Calculated properties

Ba3 Rh2 Zn1 [P2_1/c] by r2SCAN -> Ba 5p electron count per atom (filled states) 6.0, occupied Ba 5p band center relative to the Fermi level -13.91 eV, Rh 4d electron count per atom (filled states) 8.9, occupied Rh 4d band center relative to the Fermi level -1.81 eV, Zn 3d electron count per atom (filled states) 10, occupied Zn 3d band center relative to the Fermi level -7.14 eV
B2 Ir5 Mg3 [P4/mbm] by r2SCAN -> Ir 5d electron count per atom (filled states) 8.2, occupied Ir 5d band center relative to the Fermi level -2.85 eV, B 2p electron count per atom (filled states) 2.6, occupied B 2p band center relative to the Fermi level -5.18 eV
ordered Ta0.25Nb0.75Mo [Pmmm] by r2SCAN -> Ta 5d electron count per atom (filled states) 3.9, occupied Ta 5d band center relative to the Fermi level -2.10 eV, Nb 4d electron count per atom (filled states) 4.2, occupied Nb 4d band center relative to the Fermi level -2.09 eV, Mo 4d electron count per atom (filled states) 5.3, occupied Mo 4d band center relative to the Fermi level -2.00 eV
Al8 Cr4 Sc1 [I4/mmm] by r2SCAN -> Sc 3d electron count per atom (filled states) 1.8, occupied Sc 3d band center relative to the Fermi level -1.87 eV, Cr 3d electron count per atom (filled states) 5.2, occupied Cr 3d band center relative to the Fermi level -2.47 eV, Al 3p electron count per atom (filled states) 2.3, occupied Al 3p band center relative to the Fermi level -3.70 eV
Ag2 Al1 La1 [Pnma] by r2SCAN -> La 5d electron count per atom (filled states) 2.3, occupied La 5d band center relative to the Fermi level -2.10 eV, La 4f electron count per atom (filled states) 0.1, occupied La 4f band center relative to the Fermi level -1.86 eV, Ag 4d electron count per atom (filled states) 9.7, occupied Ag 4d band center relative to the Fermi level -5.26 eV
Sc3 Se2 Te1 [Immm] by r2SCAN -> Sc 3d electron count per atom (filled states) 2.0, occupied Sc 3d band center relative to the Fermi level -3.05 eV, Te 5s electron count per atom (filled states) 1.7, occupied Te 5s band center relative to the Fermi level -13.04 eV, Te 5p electron count per atom (filled states) 4.7, occupied Te 5p band center relative to the Fermi level -4.59 eV
C13H8N3O7Re [P-1] by r²SCAN+rVV10 -> Re 5d electron count per atom (filled states) 5.7, barycentre of the filled part of the Re 5d band referenced to the valence band edge E_v -2.09 eV, C 2p electron count per atom (filled states) 2.4, barycentre of the filled part of the C 2p band referenced to the valence band edge E_v -5.63 eV, O 2p electron count per atom (filled states) 4.6, barycentre of the filled part of the O 2p band referenced to the valence band edge E_v -4.79 eV
Br16 Ge5 Pb3 [Cm] by r²SCAN+rVV10 -> Pb 6s electron count per atom (filled states) 2.0, barycentre of the filled part of the Pb 6s band referenced to the valence band edge E_v -6.79 eV, Pb 6p electron count per atom (filled states) 1.4, Ge 4s electron count per atom (filled states) 1.9, barycentre of the filled part of the Ge 4s band referenced to the valence band edge E_v -6.04 eV, Ge 4p electron count per atom (filled states) 1.7
Ga1 La1 O1 S2 [Pbcm] by r2SCAN -> La 5d electron count per atom (filled states) 1.4, barycentre of the filled part of the La 5d band referenced to the valence band edge E_v -3.05 eV, La 4f electron count per atom (filled states) 0.2, barycentre of the filled part of the La 4f band referenced to the valence band edge E_v -2.13 eV, Ga 4s electron count per atom (filled states) 0.7, barycentre of the filled part of the Ga 4s band referenced to the valence band edge E_v -7.51 eV
Au3 Ca1 Sb2 [Immm] by r2SCAN -> Au 5d electron count per atom (filled states) 9.7, occupied Au 5d band center relative to the Fermi level -4.80 eV, Sb 5s electron count per atom (filled states) 1.8, occupied Sb 5s band center relative to the Fermi level -9.71 eV, Sb 5p electron count per atom (filled states) 3.8, occupied Sb 5p band center relative to the Fermi level -3.67 eV
Ga3 Ge2 In3 Pt1 [P-62m] by r2SCAN -> Pt 5d electron count per atom (filled states) 8.9, occupied Pt 5d band center relative to the Fermi level -4.02 eV, In 5s electron count per atom (filled states) 1.2, occupied In 5s band center relative to the Fermi level -4.51 eV, In 5p electron count per atom (filled states) 1.6, occupied In 5p band center relative to the Fermi level -4.60 eV
Na4GaCr3O8 [R-3m] by r²SCAN+U -> Ga 4s electron count per atom (filled states) 0.5, barycentre of the filled part of the Ga 4s band referenced to the valence band edge E_v -6.04 eV, Ga 4p electron count per atom (filled states) 0.7, barycentre of the filled part of the Ga 4p band referenced to the valence band edge E_v -4.46 eV, Cr 3d electron count per atom (filled states) 4.1, barycentre of the filled part of the Cr 3d band referenced to the valence band edge E_v -2.03 eV
Mg30 Nb1 Ni1 O32 [P4/mmm] by r²SCAN+U -> Ni 3d electron count per atom (filled states) 8.2, barycentre of the filled part of the Ni 3d band referenced to the valence band edge E_v -6.03 eV, Nb 4d electron count per atom (filled states) 3.9, barycentre of the filled part of the Nb 4d band referenced to the valence band edge E_v -2.25 eV, O 2p electron count per atom (filled states) 5.5, barycentre of the filled part of the O 2p band referenced to the valence band edge E_v -5.90 eV
Sr3Ti2O6 [Immm] by r²SCAN+U -> Ti 3d electron count per atom (filled states) 2.2, occupied Ti 3d band center relative to the Fermi level -4.71 eV, O 2p electron count per atom (filled states) 5.1, occupied O 2p band center relative to the Fermi level -5.30 eV
F2 K2 O5 Pa2 [I4/mmm] by r2SCAN -> K 3p electron count per atom (filled states) 6.0, barycentre of the filled part of the K 3p band referenced to the valence band edge E_v -12.27 eV, Pa 6d electron count per atom (filled states) 1.5, barycentre of the filled part of the Pa 6d band referenced to the valence band edge E_v -3.09 eV, Pa 5f electron count per atom (filled states) 1.4, barycentre of the filled part of the Pa 5f band referenced to the valence band edge E_v -2.02 eV
Br4 Fr1 [P2_1/c] by r²SCAN+rVV10 -> Br 4p electron count per atom (filled states) 5.2, barycentre of the filled part of the Br 4p band referenced to the valence band edge E_v -1.61 eV
europium-intercalated graphite (EuC6) by r2SCAN -> Eu 5d electron count per atom (filled states) 1.2, occupied Eu 5d band center relative to the Fermi level -2.68 eV, Eu 4f electron count per atom (filled states) 6.9, occupied Eu 4f band center relative to the Fermi level -0.84 eV, C 2p electron count per atom (filled states) 2.9, occupied C 2p band center relative to the Fermi level -8.01 eV
Ag1 As4 Ni1 Sr2 [Amm2] by r2SCAN -> As 4p electron count per atom (filled states) 4.0, occupied As 4p band center relative to the Fermi level -3.29 eV
Al2 Au1 La1 Ni1 [P4/nmm] by r2SCAN -> La 5d electron count per atom (filled states) 2.2, occupied La 5d band center relative to the Fermi level -2.47 eV, La 4f electron count per atom (filled states) 0.2, occupied La 4f band center relative to the Fermi level -1.82 eV, Ni 3d electron count per atom (filled states) 8.9, occupied Ni 3d band center relative to the Fermi level -1.93 eV
Ga1 Hf2 N1 [P6_3/mmc] by r2SCAN -> N 2p electron count per atom (filled states) 4.0, occupied N 2p band center relative to the Fermi level -5.93 eV
Co2 Ir1 W1 [Ama2] by r2SCAN -> W 5d electron count per atom (filled states) 5.0, occupied W 5d band center relative to the Fermi level -3.60 eV, Co 3d electron count per atom (filled states) 7.8, occupied Co 3d band center relative to the Fermi level -2.33 eV, Ir 5d electron count per atom (filled states) 7.9, occupied Ir 5d band center relative to the Fermi level -4.18 eV
As1 Bi1 Cs4 Cu2 [Amm2] by r²SCAN+rVV10 -> Cs 5p electron count per atom (filled states) 6.0, barycentre of the filled part of the Cs 5p band referenced to the valence band edge E_v -9.87 eV, Cu 3d electron count per atom (filled states) 9.8, barycentre of the filled part of the Cu 3d band referenced to the valence band edge E_v -2.01 eV, Bi 6s electron count per atom (filled states) 1.8, barycentre of the filled part of the Bi 6s band referenced to the valence band edge E_v -9.81 eV
B1 Co1 In1 Rh2 [P4/mmm] by r2SCAN -> In 5p electron count per atom (filled states) 2.1, occupied In 5p band center relative to the Fermi level -3.71 eV, B 2p electron count per atom (filled states) 2.5, occupied B 2p band center relative to the Fermi level -4.81 eV
Mg6MnVO8 [P4/mmm] by r²SCAN+U -> Mn 3d electron count per atom (filled states) 5.2, barycentre of the filled part of the Mn 3d band referenced to the valence band edge E_v -3.50 eV, V 3d electron count per atom (filled states) 3.6, barycentre of the filled part of the V 3d band referenced to the valence band edge E_v -1.32 eV, O 2p electron count per atom (filled states) 5.4, barycentre of the filled part of the O 2p band referenced to the valence band edge E_v -5.10 eV
Rh2 Sn1 Zr2 [P4/mbm] by r2SCAN -> Zr 4d electron count per atom (filled states) 2.9, occupied Zr 4d band center relative to the Fermi level -2.63 eV, Rh 4d electron count per atom (filled states) 8.4, occupied Rh 4d band center relative to the Fermi level -2.82 eV, Sn 5s electron count per atom (filled states) 1.4, occupied Sn 5s band center relative to the Fermi level -7.94 eV
O10 Re2 Yb3 [C2/m] by r2SCAN -> Yb 5d electron count per atom (filled states) 0.9, occupied Yb 5d band center relative to the Fermi level -5.11 eV, Yb 4f electron count per atom (filled states) 13.3, occupied Yb 4f band center relative to the Fermi level -1.46 eV, Re 5d electron count per atom (filled states) 4.1, occupied Re 5d band center relative to the Fermi level -6.45 eV
P2 Ru1 Sc6 [P-62m] by r2SCAN -> Sc 3d electron count per atom (filled states) 1.9, occupied Sc 3d band center relative to the Fermi level -1.91 eV, Ru 4d electron count per atom (filled states) 7.5, occupied Ru 4d band center relative to the Fermi level -2.49 eV, P 3p electron count per atom (filled states) 4.1, occupied P 3p band center relative to the Fermi level -3.69 eV
Al2 O7 Ra1 Sb2 [R32] by r2SCAN -> O 2p electron count per atom (filled states) 5.2, barycentre of the filled part of the O 2p band referenced to the valence band edge E_v -2.42 eV
Au1 La2 Zn5 [Cmcm] by r2SCAN -> La 5d electron count per atom (filled states) 2.7, occupied La 5d band center relative to the Fermi level -2.15 eV, La 4f electron count per atom (filled states) 0.2, occupied La 4f band center relative to the Fermi level -1.55 eV, Au 5d electron count per atom (filled states) 9.6, occupied Au 5d band center relative to the Fermi level -4.89 eV
Br1 Cl2 Cr1 Tl1 [P4/mmm] by r²SCAN+U+rVV10 -> Tl 6s electron count per atom (filled states) 2.0, occupied Tl 6s band center relative to the Fermi level -5.27 eV, Tl 6p electron count per atom (filled states) 0.7, Cr 3d electron count per atom (filled states) 4.7, occupied Cr 3d band center relative to the Fermi level -2.53 eV, Br 4p electron count per atom (filled states) 5.4
Am1 K3 O7 Si2 [Cmcm] by r2SCAN -> K 3p electron count per atom (filled states) 6.0, barycentre of the filled part of the K 3p band referenced to the valence band edge E_v -14.22 eV, Am 6d electron count per atom (filled states) 1.2, barycentre of the filled part of the Am 6d band referenced to the valence band edge E_v -4.73 eV, Am 5f electron count per atom (filled states) 6.2, barycentre of the filled part of the Am 5f band referenced to the valence band edge E_v -0.69 eV
Na1 Te6 Th2 Tl3 [C2/m] by r²SCAN+rVV10 -> Tl 6s electron count per atom (filled states) 1.9, barycentre of the filled part of the Tl 6s band referenced to the valence band edge E_v -4.84 eV, Tl 6p electron count per atom (filled states) 1.0, Th 6d electron count per atom (filled states) 2.4, Th 5f electron count per atom (filled states) 0.6, barycentre of the filled part of the Th 5f band referenced to the valence band edge E_v -1.39 eV